Simulation summary

crystal, symmetry, method, formation energy from the elements [eV/atom]
ZrNiAuAl, P-3m1, BEEF-vdW, -0.54